First-principles data

Compound  Theory  Result
CH₃CHCHC* on Ru(10-11)  rev-vdW-DF2  shortest interfacial C–Ru bond, adsorbate C to surface Ru 2.05 Å; maximum C-C bond length within the adsorbate 1.50 Å; longest intra-adsorbate C-H bond length 1.10 Å
CH3C(CH2)CH3 adsorbed on Ru/Si-terminated CsCl-type RuSi(110)  rev-vdW-DF2  shortest interfacial C–Ru bond, adsorbate C to surface Ru 2.29 Å; maximum C-C bond length within the adsorbate 1.51 Å